Computed values

Nb on W's site next to interstitial H in 2H-WSe2 (P63/mmc) (2H polytype, at the measured lattice, charge 0) was studied in r²SCAN (remark: such values missed their lab check, which had only other elements), where its initial-state Se 3d BE shift vs. the perfect crystal (avg. of 4 atoms, 2.4 Å from defect center) equals -0.15 eV, its initial-state W 4f BE shift vs. the perfect crystal (avg. of 2 atoms, 2.5 Å from defect center) equals 0.29 eV, its initial-state Se 3d BE shift vs. the perfect crystal (avg. of 2 atoms, 3.3 Å from defect center) equals 0.14 eV, its initial-state Se 3d BE shift vs. the perfect crystal (avg. of 2 atoms, 3.4 Å from defect center) equals -0.24 eV, its initial-state W 4f BE shift vs. the perfect crystal (avg. of 2 atoms, 3.4 Å from defect center) equals -0.05 eV and its initial-state W 4f BE shift vs. the perfect crystal (avg. of 2 atoms, 4.2 Å from defect center) equals -0.10 eV.